DFT results

When a Cl atom (bonded to Ga of the surface) of reacted Si2Cl6 (split into Cl5Si2 (on O and Zn) and Cl (on Ga)) on bare amorphous InGaZnO4 (coverage 0.86 per nm²) is calculated with HSE06 ΔSCF on r2SCAN+rVV10 geometries (remark: not checked against measurements; one small patch, and a learned potential made the glass; other products may be lower), the ΔBE(Cl 2p3/2) vs. Cl bonded to Si in Si2Cl6(g) is -1.75 eV.
We ran HSE06 ΔSCF on r2SCAN+rVV10 geometries on a Cl atom (bonded to Zr of the surface; accepting an H bond from O) of reacted Si(nPr)Cl3 (split into C3H7Cl2Si (on O and Zr) and Cl (on Zr)) on hydroxylated m-ZrO2(-111) at a bridging OH coverage of 4.5 nm⁻² (0.75 nm⁻² coverage) (remark: not checked against measurements; other products may be lower) and found that its core-level Cl 2p3/2 binding-energy shift (relative to Cl bonded to Si in gaseous Si(nPr)Cl3) is -3.86 eV.
We ran HSE06 ΔSCF on r2SCAN+rVV10 geometries on a Cl atom (in Cl2HHfS; bonded to Hf; one of 2 alike) of the adsorbed product of the step O-HfCl3* + H2S → O-HfCl2(SH)* + HCl (earlier: HfCl4 binds at O-H and loses Cl as HCl) on α-cristobalite SiO2(101) surface with 4.9 single silanol groups per nm² (0.61 nm⁻² coverage) (remark: not checked against measurements; the product may have lower forms) and found that its ΔBE(Cl 2p3/2) vs. Cl bonded to Hf in HfCl4(g) is -1.50 eV.
We ran HSE06 ΔSCF on r2SCAN+rVV10 geometries on a Cl atom (bonded to Si; Cl-Si 2.11 Å) of intact adsorbed SiCl4 on clean m-HfO2(-111) (0.76 nm⁻² coverage) (remark: not checked against measurements; at best metastable, as a reacted form is lower) and found that its ΔBE(Cl 2p3/2) vs. Cl bonded to Si in SiCl4(g) is -2.46 eV.